CoPd2Mn (Cm) by DFT-PBE → mean distance from the Mn site to its 12 nearest neighbours 2.712 Å
MnPtNi2 (C2/m) by DFT-PBE → mean distance from the Mn site to its 12 nearest neighbours 2.628 Å